Computed values

With PBEsol, we obtain for ordered Sc0.5Al0.25In0.25N (space group Pmm2, no. 25) (remark: doubtful: it includes the strain energy of another functional's geometry) a formation energy referenced to the Pmmn phases of ScInN2 and ScAlN2 of 60.54 meV/atom.